First-principles data

Within r2SCAN, Te4 Y3 [I4/mmm] is found to have a net magnetic moment of 0.00 μB/atom.

Ni3 Y2 [Cmce] was studied in r2SCAN, where its net magnetic moment equals 0.00 μB/atom.

Mg2IrSi [P63/mmc] was studied in LDA, where its net magnetic moment equals 0.00 μB/atom.

Within r²SCAN+rVV10, CoSb2-type IrN2 is found to have a net magnetic moment of 0.00 μB/atom.

Bi1 Mo1 O22 Sr4 V6 [P1] was studied in r2SCAN, where its net magnetic moment equals 0.00 μB/atom.

Within r²SCAN+rVV10, Sc3Pt2In3 [P-62m] is found to have a net magnetic moment of 0.00 μB/atom.

Within r2SCAN, Ti6CO2 [P-31m] is found to have a net magnetic moment of 0.00 μB/atom.

Bi4Te5S [R-3m] was studied in HSE06+D3, where its net magnetic moment equals 0.00 μB/atom.

Cs1 In3 O5 [Pnma] was studied in r2SCAN, where its net magnetic moment equals 0.00 μB/atom.

Within vdW-DF-cx, O16 P3 Sb4 Se1 [Cm] (remark: the magnetic order is undecided) is found to have a net magnetic moment of 0.04 μB/atom.

Na2 Pd1 Se2 [Cmc2_1] was studied in optB86b-vdW, where its net magnetic moment equals 0.00 μB/atom.

Al1 O6 Sb3 [Cmc2_1] was studied in r²SCAN+rVV10, where its net magnetic moment equals 0.00 μB/atom.